crystal, symmetry, method, G-modulus [GPa], Young's modulus [GPa]
Ti₂Nb₃S₂, #139, r2SCAN meta-GGA, 46, 113